Calculated properties

Formula & Symmetry & System & Method & Remark & Isotropic ⁷³Ge hyperfine coupling a [MHz] & Axial ⁷³Ge hyperfine coupling b (A∥ = a + 2b) [MHz] \\
\hline
diamond-cubic Ge & Fd-3m & Cu on Ge's site, at the measured lattice, charge -2, spin 1/2, about Cs symmetry, nucleus: Ge with 1 Cu at 2.30 Å and 3 Ge at 2.43 to 2.47 Å, 3.73 Å from the atom with the most spin, mean of 2 alike & HSE & probably depends on the cell's size; sensitive to the k-mesh; the isotropic part lacks core polarization & -21.4 & -2.37 \\
zinc-blende SiGe & F-43m & Ir substitutional on Si ($\mathrm{Ir_{Si}}$), an ordered alloy, charge 0, spin 1/2, about C3v symmetry, nucleus: Ge with 1 Ir at 2.39 Å and 3 Si at 2.39 Å, 2.39 Å from the atom with the most spin & PBEsol on HSE06 geometries & rough, as it's sensitive to the k-mesh; the isotropic part lacks core polarization & -6.00 & -5.55 \\
sapphire (aluminum(III) oxide) & - & Ge–Hf complex ($\mathrm{Ge_{Al}}$–$\mathrm{Hf_{Al}}$), charge +1, spin 1/2, about C3 symmetry, nucleus: Ge with 3 O at 1.83 Å, part of the defect and with the most spin & r2SCAN on HSE06 geometries & this charge is never the stable one; the isotropic part lacks core polarization & -1080 & -12.7 \\
bixbyite yttrium sesquioxide & - & Ge–vacancy complex ($\mathrm{Ge_{Y}}$–$\mathrm{V_{O}}$), charge -2, spin 1/2, on the Y site with 6 O at a mean 2.28 Å, about C1 symmetry, nucleus: Ge with 1 O at 1.93 Å and 1 Y at 2.94 Å, part of the defect and with the most spin & DD-PBE0 on HSE06 geometries & the isotropic part lacks core polarization & -90.2 & -29.9 \\
argutite (germanium(IV) oxide) & - & Y substitutional on Ge ($\mathrm{Y_{Ge}}$), charge 0, spin 1/2, about Cs symmetry, nucleus: Ge with 6 O at 1.88 to 1.91 Å, 4.28 Å from the atom with the most spin, mean of 2 alike & HSE & the isotropic part lacks core polarization & 1.35 & -0.10 \\